According to LAK on r²SCAN geometries, a Zn atom (bonded to 4 O at 1.86 to 2.10 Å) in a-InGaZnO$_4$ cooled at a rate of 3 × 10¹² K/s (defect-free, quenched sample 8) (remark: such values missed their lab check; a learned potential made the glass) has a quadrupole coupling C_Q of ⁶⁷Zn of -30.8 MHz.
At the PBEsol (partly with r²SCAN force constants) + T-matrix and Boltzmann transport level, a Te-for-C substitution (Te$_\text{C}$) in 4H-silicon carbide (P6$_3$mc, #186) (4H polytype, quasi-cubic (k) C site, charge +2, no free-carrier scattering, 1e20 defects/cm³, averaged over directions) (remark: the same calculation in r2SCAN missed its lab check on dopants that give free carriers; the defect's scattering is probably a little low; from a small supercell, whose images affect the defect strongly) shows a lattice thermal conductivity at 300 K (with only the defect's force-constant change) of 250 W/(m K).
According to rev-vdW-DF2//r²SCAN+rVV10, the reaction Ga* + 3 F* + 3 SiCl4(g) → Ga vacancy + GaCl3(g) + 3 SiFCl3(g) at a top Ga atom (originally bonded to 5 F) on amorphous GaF3 (1.39 nm² cell) (remark: r2SCAN+rVV10 missed its lab check on which materials etch; one site of one small amorphous model) has an overall reaction energy per atom removed of -0.09 eV.
According to r²SCAN+rVV10, an adsorbed antimony cluster of 4 atoms on clean GaN(10$\bar{1}$0) (lowest heaped or upright form) has a shortest Sb-Sb distance within the cluster of 2.78 Å, a shortest distance to a surface N atom of 2.10 Å, a net Bader charge on the cluster of 0.73 e, a net Hirshfeld spin moment on the cluster of 0.0 μB and an adhesion energy against the free cluster frozen in this shape (positive if bound) of 5.86 eV.